Simulation summary

Al2GaTiAs4 [No. 115] was studied in DFT-r2SCAN, where its magnetization M equals 0.12 μB/atom. A two-dimensional structure of Al2TeSe was studied in r²SCAN+D3(BJ) (remark: doubtful), where its ionisation energy equals 5.45 eV.